Calculated properties

PBEsol run on rhombohedral Ca4In3Mg (space group R-3m) finished: near-Fermi-level density of states (DOS, window half-width ≈ 0.4 eV) = 0.518 states/eV per atom, Hill shear modulus = 22.38 GPa, E_VRH = 55.55 GPa, second-order elastic constant C11 = 78.02 GPa, second-order elastic constant C12 = 19.74 GPa, second-order elastic constant C13 = 9.34 GPa
vdW-DF3-opt1 run on Mn (space group P63/mmc), (0001) surface, 4.0 Å film finished: E_vac − E_F = 5.16 eV [experimental value: Mn (I-43m): work function = 3.95 eV (mean of literature values)]
HSE06+D3(BJ) run on trigonal CSeTa2Te (space group P3m1), P_C defect, substituted fraction x = 1/7 finished: near-Fermi-level density of states (DOS, window half-width ≈ 0.4 eV) = 0.200 states/eV per atom
rev-vdW-DF2 run on rhombohedral HNbPo2 (space group R3m) (remark: without LO-TO splitting) finished: highest Γ-point phonon frequency = 829 cm⁻¹
SOGGA11 run on kagome-staircase Ni3O8V2, Fe_Ni defect (site 2 of 2), substituted fraction x = 1/6 (remark: doubtful: it includes the strain energy of another functional's geometry) finished: energy of substitution = -0.74 eV
HSE06 run on orthorhombic Ca2Pt4ScSi3 (space group C222), Si_Pt^{0} defect (site 2 of 3), 30-atom simulation cell finished: near-Fermi-level density of states (DOS, window half-width ≈ 0.4 eV) = 0.411 states/eV per atom
optB88-vdW run on HfSe3 (space group P21/m), Mg substituting for Hf, 1 in 8 finished: near-Fermi-level density of states (DOS, window half-width ≈ 0.4 eV) = 0.316 states/eV per atom
r2SCAN+rVV10 run on rhombohedral Br6Ge2Pb (space group R-3m), Li_i^{0} defect, 36-atom simulation cell (remark: doubtful: the cells may differ in a second way, such as a distortion that only some of them made, so their differences needn't come from the stated change) finished: maximum host-atom displacement = 0.194 Å